DFT results

Calculations on the (110) surface of NbMo3 (space group Fm-3m) (6.7 Å film) with r2SCAN+D3(BJ)-ATM yield a vacuum work function of 4.70 eV.
Calculations on the AsRhSc(10-10) surface (space group P-62m) (22.7-Å-thick slab) with HSE03 yield a vacuum work function of 3.52 eV.
With HSE12, we obtain for the Ni2SnY2(010) surface (space group Immm) (5.6-Å-thick slab) a vacuum work function of 3.54 eV.
Calculations on a 2D sheet of MoS3SeV (space group Cm) (layer number N = 1) with r2SCAN+D3(BJ)+SOC (remark: doubtful) yield a vacuum work function of 6.04 eV.
Calculations on a (100) thin film of CoScZr2 (~9 Å thick, indexed on the ordered crystal's axes, outermost Co replaced by Fe) with GGA-PBEsol yield a vacuum work function of 3.55 eV.
Calculations on the (11-20) surface of LaYCu2Si2 (space group P-3m1) (6.2 Å film) with r2SCAN+D3(BJ)-ATM (remark: doubtful: the cells may differ in a second way, such as a distortion that only some of them made, so their differences needn't come from the stated change) yield a vacuum work function of 3.82 eV.
With GGA-PBEsol, we obtain for the Al2HfSc4(10-11) surface (space group R-3m) (8.2-Å-thick slab) a vacuum work function of 2.97 eV.
Calculations on the (100) surface of CaFeNiSi2 (space group I-4m2) (9.7 Å film) with HSE (remark: doubtful) yield a vacuum work function of 3.95 eV.
Calculations on a (100) film of AuIn8Bi2 (about 8 Å thick (on the ordered crystal's own axes)) with DFT-LDA yield a vacuum work function of 3.96 eV.
With vdW-DF3-opt2, we obtain for the Al4NiSc2Si2(001) surface (space group I4/mmm) (9.3-Å-thick slab) a vacuum work function of 3.50 eV.
With r²SCAN, we obtain for the Ge2Nb2Ni(100) surface (space group C2/m) (17.1-Å-thick slab) a vacuum work function of 4.25 eV.
Calculations on the Rh2SnY(100) surface (space group I4/mmm) (8.9-Å-thick slab) with TM yield a vacuum work function of 3.63 eV.
With EV93, we obtain for a (110) film of Sr2Cu (about 8 Å thick) a vacuum work function of 2.25 eV.
Calculations on the GeOZr3(100) surface (space group Cmcm) (3.5-Å-thick slab) with r2SCAN+D3(BJ) yield a vacuum work function of 3.37 eV.
With GGA-PBEsol, we obtain for the HT-GePtTi(001) surface (space group Pnma) (7.5-Å-thick slab) a vacuum work function of 4.36 eV.
Calculations on the Ge2PdY2(100) surface (space group P4/mbm) (13.5-Å-thick slab) with BLYP yield a vacuum work function of 3.00 eV.